Computed values

PBE gives the (1 0 0) face of hafnium germanate in Cmmm (13.0 Å thick film) an ionization potential of 7.91 eV.